First-principles data

Formula & Symmetry & Method & Average Hf Bader charge [e] & Average Ti Bader charge [e] & Average Mo Bader charge [e] & Average Al Bader charge [e] \\
\hline
HfTiMoAl & P4mm, No. 99 & r2SCAN & 0.99 & 1.07 & -1.30 & -0.75 \\